KHg2InSe4 in I222, orthorhombic, strained +3% in shear between [100] and [010] by DFT-PBEsol -> minimum optical phonon frequency ω_min at the Γ point (imaginary modes negative) 33.54 1/cm, average ε_∞ 7.019, static refractive index n(0) averaged over directions 2.649
LaCoAl5 in P4/mmm, tetragonal by DFT-PBEsol -> density 4.346 g/cc, average nearest-neighbour interatomic distance 2.634 Å, unit-cell edge length a 4.253 Å, cell length c 7.027 Å, average distance from the Al site to its first coordination shell 2.784 Å
Pb3TeO4I2 in Amm2, orthorhombic by r2SCAN+rVV10 -> CBM effective mass 0.39 m₀
HfZrSe3Te in P3m1, trigonal, under uniaxial strain of -2.25% in the [1-100] direction, other dimensions fixed by rVV10 -> calculated electronic band gap 0.00 eV